{"formula": "zinc on the hafnium site near the interface of a-HfO2 on a-In3GaZn2O8", "case": "d = 0.1 Å from interface 1 into a-In3GaZn2O8, local coordination 6 × O", "xc": "r²SCAN", "remark": "one site in one model; the glass itself may hold the carrier; involves a charge at which the stack's own anions bond to each other; the same calculation in HSE06 missed its lab check", "0/-2 CTL referenced to the VBM of amorphous In3GaZn2O8 [eV]": 0.48}
{"formula": "near-interfacial V_O defect with one N atom added, a-Al2O3 on a-In3GaZn2O8", "case": "at a depth of 0.4 Å in amorphous Al2O3 from interface 2", "xc": "HISS", "remark": "one site in one model; includes a wider rearrangement of the stack; an unsure charge correction; the same calculation in HSE06 missed its lab check", "+5/+4 CTL referenced to the VBM of amorphous In3GaZn2O8 [eV]": 1.57}